compound, space group, system, method, remark, result, lab value
cubic Sc2O3, Ia-3, "Na on Sc's site, on the 8a site with 6 O neighbours at a mean 2.12 Å", r2SCAN with HSE06 band edges + a polaron self-interaction correction, a charge may not be stable; the host's gap may be too narrow; the carriers probably lie mostly on the host's atoms, (−/2−) thermodynamic transition level above the valence band edge 1.28 eV; (−/2−) thermodynamic transition level below the conduction band edge 4.41 eV, -
hexagonal lanthanum oxide, P-3m1, tantalum interstitial defect (Ta_i), HSE06, "a lower state may be missing; spin-orbit coupling matters here, and is left out; less sure for a partly filled d or f shell; r2SCAN misplaces the host's 4f levels; the host's gap may be too narrow; this method missed its lab check", (0/−) thermodynamic transition level above the valence band edge 4.73 eV; (0/−) thermodynamic transition level below the conduction band edge 0.50 eV, -
ordered Mg0.5Zn0.5Se, P-4m2, "tellurium-on-selenium substitution (Te_Se), ordered alloy", r2SCAN+rVV10 with HSE06 band edges + a polaron self-interaction correction, not converged with the cell's size; may be too deep; the host's gap may be too narrow, (+/0) thermodynamic transition level above the valence band edge 0.19 eV; (+/0) thermodynamic transition level below the conduction band edge 2.75 eV, -
monoclinic hafnium oxide, -, "lanthanum–tungsten complex (La_Hf–W_Hf), ground-state structure at each charge state q", r2SCAN, not checked against measurements, (+/0) thermodynamic transition level above the valence band edge 2.49 eV; linear pressure coefficient of ε(+1/0) − E_VBM 3 meV/GPa; ∂(E_CBM − ε(+1/0))/∂P 2 meV/GPa, -
corundum (alumina), -, "lanthanum–vacancy complex (La_Al–V_O), ground-state structure at each charge state q", r2SCAN, not checked against measurements, (+/0) thermodynamic transition level above the valence band edge 4.01 eV; linear pressure coefficient of ε(+1/0) − E_VBM 2 meV/GPa; ∂(E_CBM − ε(+1/0))/∂P 47 meV/GPa, -
alpha-quartz SiO2, P3221, "C on O's site next to interstitial K, net spin 0 μB at charge +3 and 1 μB at charge +2", HSE06, it has rearranged away from the named sites; the same atoms are lower as another defect; the pair isn't bound at some charges; an unsure charge correction, (3+/2+) thermodynamic transition level above the valence band edge 0.93 eV; (3+/2+) thermodynamic transition level below the conduction band edge 6.89 eV, -
tetragonal BaTiO3, P4mm, Nb on Ba's site, DD-RSH-CAM, the perfect host is probably unstable at 0 K; less sure for a partly filled d or f shell, (3+/2+) thermodynamic transition level above the valence band edge 2.85 eV; (3+/2+) thermodynamic transition level below the conduction band edge 1.46 eV; (2+/+) thermodynamic transition level above the valence band edge 3.65 eV; (2+/+) thermodynamic transition level below the conduction band edge 0.67 eV, -
AlSb, F-43m, Ba on Al's site, DD-RSH-CAM, "spin-orbit coupling matters here, and is left out; this method missed its lab check", (0/−) thermodynamic transition level above the valence band edge 0.73 eV; (0/−) thermodynamic transition level below the conduction band edge 1.06 eV, -
hafnon (hafnium silicate), -, "iron-on-hafnium substitution (Fe_Hf), μ_tot(q = +1) = 7 μB, μ_tot(q = 0) = 6 μB, q = +1 in a metastable atomic configuration", DD-r2SCAN, the spin is unsure, (+/0) thermodynamic transition level above the valence band edge 1.01 eV; (+/0) thermodynamic transition level below the conduction band edge 7.57 eV, -
zircon-type ZrSiO4, -, chlorine interstitial defect (Cl_i), G0W0 from r2SCAN + r2SCAN relaxation energies, a lower state may be missing; the carriers may be the host's own; a charge may not be stable; the host's gap may be too narrow; not converged with the cell's size; not checked against measurements, (−/2−) thermodynamic transition level above the valence band edge 6.51 eV, -
cubic yttrium oxide, -, "iron-on-yttrium substitution (Fe_Y), Y site, CN = 6 (O), d_avg = 2.28 Å, M = 4 μB (q = -1), 3 μB (q = -2), metastable at q = -1", HSE06, -, (−/2−) thermodynamic transition level above the valence band edge 5.17 eV; (−/2−) thermodynamic transition level below the conduction band edge 0.49 eV, -
an adatom of Ni on free-standing monolayer antimonene (buckled honeycomb), -, -, HSE06, such values missed their lab check, (0/−) thermodynamic transition level above the valence band edge 2.00 eV; (0/−) thermodynamic transition level below the conduction band edge -0.20 eV; position of the 0/-1 defect transition level relative to E_vac -3.24 eV, -
cubic cadmium telluride, -, antimony-on-cadmium substitution (Sb_Cd), DD-RSH-CAM, "spin-orbit coupling matters here, and is left out; a lower state may be missing; a charge may not be stable", (0/−) thermodynamic transition level above the valence band edge 1.89 eV; (0/−) thermodynamic transition level below the conduction band edge 0.08 eV, "CdTe (phase not stated): defect level above the valence band 65 meV, or 0.065 eV (for Sb, 1.6 K, acceptor, conducting p-type film, photoluminescence), defect level above the valence band 65 meV (for Sb, 1.6 K, acceptor, p-type conducting film, photoluminescence)"
4H-silicon carbide, -, "ruthenium interstitial defect (Ru_i), total magnetic moment 0 μB for q = +2 and 1 μB for q = +1", DD-r2SCAN, -, (2+/+) thermodynamic transition level above the valence band edge 2.20 eV; (2+/+) thermodynamic transition level below the conduction band edge 1.30 eV, -
wurtzite beryllium oxide, -, platinum interstitial defect (Pt_i), HSE06, "a lower state may be missing; spin-orbit coupling matters here, and is left out; less sure for a partly filled d or f shell; the host's gap may be too narrow; this method missed its lab check", (+/0) thermodynamic transition level above the valence band edge 3.49 eV; (+/0) thermodynamic transition level below the conduction band edge 6.07 eV; (0/2−) thermodynamic transition level above the valence band edge 6.80 eV; (0/2−) thermodynamic transition level below the conduction band edge 2.77 eV; (2−/4−) thermodynamic transition level above the valence band edge 8.61 eV; (2−/4−) thermodynamic transition level below the conduction band edge 0.95 eV, -
2H-molybdenum disulfide, P63/mmc, "nitrogen-on-sulfur substitution (N_S), total magnetic moment 1 μB for q = 0 and 0 μB for q = -1", r2SCAN, depends on the cell's size; this method missed its lab check, (0/−) thermodynamic transition level above the valence band edge 0.12 eV; (0/−) thermodynamic transition level below the conduction band edge 0.87 eV, -